DFT results

formula  space group  system  method  remark  result
AlH(dmap) adsorbed on Al/Ni-terminated NiAl(110)  -  dmap: 1-dimethylamino-2-propoxide  rev-vdW-DF2  -  q_ads (Bader) 0.37 e; adsorption-induced work function change at a coverage of one adsorbate per 0.94 nm² -1.76 eV; highest harmonic wavenumber of the adsorbate 3047 cm⁻¹
HCOO adsorbed on Mo(111)  -  in-plane cell area 1.2 nm²  rev-vdW-DF2  the surface itself rearranges; a forced packing, past saturation  mean energy of formation per adspecies at a surface density of 12.5 nm⁻², relative to H2O(g), CH4(g) and H2(g) 1.17 eV
antipolar orthorhombic (Pbca) HfO2 with Co on 9.38% of the cation sites and compensating vacancies on 4.69% of the O sites  -  stress-free, one quasi-random Hf29Co3O61 cell  r2SCAN+rVV10  -  mean atomic charge of Co from Bader analysis 1.36 e; mean atomic charge of Hf from Bader analysis 2.72 e; mean atomic charge of O from Bader analysis -1.36 e
a free-standing (112) film of 8 cation layers cut from tetragonal (P42/nmc) ZrO2  -  indexed on a 3.6 × 3.6 × 5.2 Å cell, at -3% biaxial strain, bare  one-shot HSE06 on r2SCAN+rVV10 orbitals and geometries  not checked against measurements; it may have no barrier to the lower form; only metastable  surface energy γ (mean of both faces, relative to the equally strained crystal) 1.51 J/m²; energy relative to the unstrained bulk monoclinic (P21/c) phase 559.9 meV per cation
pseudomorphic Co on Fe(100)  -  -  DFT (PBEsol)  the same calculation in r2SCAN+rVV10 missed its lab check on wetting  formation energy per atom of monolayer 1 relative to the unstrained bulk metal (negative = wetting) -0.10 eV; per-atom energy of added monolayer 2 with the unstrained bulk metal as zero 0.13 eV; per-atom energy of added monolayer 3 with the unstrained bulk metal as zero 0.05 eV; surface energy change Δγ at 1 ML, with the film metal referenced to its bulk -0.20 J/m²; binding energy per atom of the first monolayer relative to free atoms (positive = bound) 5.92 eV; burial energy per atom of the first monolayer, below the substrate's top layer 0.00 eV
gaseous NbBr2  -  name: niobium dibromide  ωB97X-D3(BJ)  -  Nb–Br distance (center to ligand) 2.439 Å; bond angle ∠(Br–Nb–Br) 166 °
baddeleyite-type HfO2  -  H_i defect, total magnetic moment 1 μB for q = 0 and 0 μB for q = -1  hybrid DFT (HSE06)  one charge is never the lowest (negative U); such barriers missed their lab check, and real ones can be far lower  classical electron-capture energy barrier from the crossing of the configuration-coordinate curves, initial charge 0 0.20 eV; Eb (Marcus), electron capture, q = 0 0.20 eV
reaction of the F⁻ anion with Ge(SiH3)F2–SiH3 (model compound for SiGe) that cleaves the Ge–Si linkage in water  -  1 M etchant, 3 more waters treated explicitly, associative channel  LC-ωPBE-D3(BJ)/SMD//B3LYP-D4  this method missed its lab check; B3LYP-D4 and ωB97M-V disagree, so the saddle may be misplaced; ωB97M-V's barriers for Ge and SiGe are far above those from measured etch rates  Gibbs energy of activation at 25 °C taken as the largest increase from the reactants or any preceding minimum 151.4 kJ mol⁻¹; log10(k_Eyring/s⁻¹) per bond at 25 °C with 1 mol/L etchant -13.7
AlN with dual cation substitution by Zn (12.5%) and Hf (12.5%) in the layered-hexagonal (h-BN-type) phase, layers held planar  -  fully relaxed Al36Zn6Hf6N48 supercell, one special quasi-random structure  r2SCAN+rVV10  -  mean atomic charge of Al from Bader analysis 2.52 e; mean atomic charge of Hf from Bader analysis 2.35 e; mean atomic charge of Zn from Bader analysis 1.14 e; mean atomic charge of N from Bader analysis -2.33 e
zircon-type ZrSiO4  -  V_Si defect, charge -1, spin 1/2, about C1 symmetry, nucleus: O with 2 Zr at 1.95 to 1.96 Å, 2.52 Å from the atom with the most spin  DD-PBE0 on HSE06 geometries  the state is in doubt  isotropic part of the ¹⁷O hyperfine tensor -15.2 MHz; ¹⁷O anisotropic hfi parameter (A∥ − a)/2 -4.68 MHz; CQ(¹⁷O) 0.56 MHz; Voronoi atomic spin population ρ 0.026 electrons
amorphous SiO2 with 4.1×10¹⁴ OH/cm²  -  reaction O-[C2H6ClSi]* + MoO2Cl2 → O-MoOCl2(O[C2H6ClSi])* at a full inhibitor layer of dichlorodimethylsilane (bound by SiMe2Cl2 + H* → SiC2H6Cl* + HCl; 2.8 per nm²), 10 Pa gas pressure, 1.45 nm² cell  transition-state theory on HSE06-D3(BJ)//r2SCAN+rVV10  not checked against measurements; one patch of a glass that a learned potential made; the slab has a lower form; with estimated vibrations  log10(k/s⁻¹) from the adsorbed state at 400 °C -0.7
NiSi  Pnma  free-standing 0.67 nm thick (010) film, 4 atomic layers, with 3.5 N atoms/nm² adsorbed in an ordered layer on the top face, 300 K, current along [001]  DFT (r2SCAN)  not checked against measurements  ballistic conductance per unit width for a Fermi level shift of -0.2 eV 3.13 G₀/nm; ballistic conductance per unit width for a Fermi level shift of -0.1 eV 2.65 G₀/nm; ballistic conductance per unit width for a Fermi level shift of +0.1 eV 3.18 G₀/nm; ballistic conductance per unit width for a Fermi level shift of +0.2 eV 3.05 G₀/nm
the gas-phase reaction NbBr5 + NH3 → NbBr4(NH2) + HBr  -  -  r2SCAN-D4//PBE0-D3(BJ)  not checked against measurements; the saddle lies below the separated products; the barrier from the reactants' complex may be much higher  enthalpy of activation at 298 K (one step, relative to separated reactants) 27.7 kJ mol⁻¹
amorphous 4:2:3 indium-gallium-zinc oxide  -  H atom (neighbours In at 1.74 Å (which has 4 O), In at 2.38 Å (6 O); nearest O at 2.38 and 2.73 Å) at interstitial H (charge -1; as H on metal; nearest metals In at 1.7 Å, In at 2.4 Å, In at 3.1 Å, Zn at 3.3 Å and Zn at 3.6 Å)  HSE06 on r2SCAN geometries  such values missed their lab check, which had only other elements; a learned potential made the glass; usually not the lowest form at this charge  NQCC C_Q for ²H 0.055 MHz; electric field gradient asymmetry parameter 0.26
H-terminated Si(110) (one H per surface Si atom)  -  etch step (*Si)(*SiH)2SiH + HF(g) → (*Si)(*SiH)SiHF + *SiH2 (HF breaking the Si-Si chain bond), simulation cell of 1.25 nm²  r2SCAN+rVV10  -  length of the newly formed Si–F bond in the product 1.62 Å; length of the newly formed Si–H bond in the product 1.48 Å
β-Si3N4(0001) with 6.0 OH and 6.0 NH per nm²  -  reaction O-[C4H12NSi]* + MoO2Cl2 → O-MoOCl2(O[C4H12NSi])* at a full inhibitor layer of bis(dimethylamino)dimethylsilane (bound by SiMe2(NMe2)2 + H* → SiC4H12N* + C2H7N; 2.0 per nm²), less one molecule per cell,, 1.50 nm² cell, gas at 10 Pa  transition-state theory on HSE06-D3(BJ)//r2SCAN+rVV10  not checked against measurements; the slab has a lower form; with estimated vibrations  log10(k/s⁻¹) from the adsorbed state at 400 °C -6.6
3C-SiC  F-43m  vacancy of C next to a vacancy of C, in its lowest form at each charge  DFT (r2SCAN)  not checked against measurements  lowest eigenvalue of the elastic dipole tensor in charge state +2, with the Fermi level at the VBM (positive for lattice expansion) -18.9 eV; middle eigenvalue of the elastic dipole tensor, charge state +2, EF at the valence band maximum (positive for lattice expansion) -7.4 eV; P1 in the +2 charge state for EF = Ev (elastic dipole principal values ordered P1 ≥ P2 ≥ P3, positive for dilatation of the crystal) 18.5 eV
H loss from cyclo[C(CHCH)CHCHCHCH]* to the surface, giving cyclo[C(CHC)CHCHCHCH]* + H*, on Co(0001)  -  -  rev-vdW-DF2  not checked against measurements  reaction energy with each species adsorbed separately -0.05 eV
isolated neutral Y–I diatomic system  -  lowest state found, head-on (180° c.m. scattering), c.m. energies  scalar-relativistic CCSD(T)  not checked against measurements; less sure, as one determinant describes the pair poorly  distance of closest approach at 100 eV 1.264 Å
free-standing (01-11) film of 6 cation layers cut from hexagonal (P-3m1) La2O3  -  indexed on a 3.9 × 3.9 × 6.1 Å cell, 2×1 cell, with 3 × (O replaced by NH) on each face per 55 Å² cell  r2SCAN+rVV10  not checked against measurements  surface energy γ (mean of both faces, relative to the crystal and free NH3 and H2O at 0 K) 2.29 J/m²; energy relative to the bulk hexagonal (P-3m1) phase and free NH3 and H2O at 0 K 653.1 meV per cation; reaction energy relative to the bare film per O replaced by NH, with NH3 consumed and H2O released (negative if favorable) 1.551 eV
normal As–As bond in the vicinity of the In0.5Ga0.5As(001)/Al2O3 interface (In0.5Ga0.5As with As termination)  -  1.2 Å into the In0.5Ga0.5As from interface 1, the upper As-terminated (001) face of In0.5Ga0.5As against Al2O3, total charge +1, reaction: among the atoms of As-H-As, a step that breaks As-As and As-H and forms As-As, O-H and Al-O  HISS  one path at one site in one model; a more direct path may be much lower; more than one step, with one saddle converged; not checked against measurements  ΔE‡ (forward) 2.74 eV
gas-phase ion-pair formation e⁻ + OsMe4 → OsMe3⁺ + CH3⁻ + e⁻  -  -  CCSD(T)//ωB97X-D3(BJ)  not checked against measurements  0 K thermochemical limit for the reaction 10.10 eV
CdS  P63mc, hexagonal  slip by [0001] on (10-10), cut between adjacent atomic planes with a spacing of 2.40 Å  DFT (r2SCAN)  -  slip vector magnitude 6.765 Å
wurtzite GaN  P63mc, hexagonal  Zr_Ga defect, most stable configuration of each charge state  hybrid DFT (HSE06)  not checked against measurements  lowest eigenvalue of the elastic dipole tensor in charge state +1, with the Fermi level at the VBM (positive for lattice expansion) 5.5 eV; middle eigenvalue of the elastic dipole tensor, charge state +1, EF at the valence band maximum (positive for lattice expansion) 11.7 eV; P1 in the +1 charge state for EF = Ev (elastic dipole principal values ordered P1 ≥ P2 ≥ P3, positive for dilatation of the crystal) 11.7 eV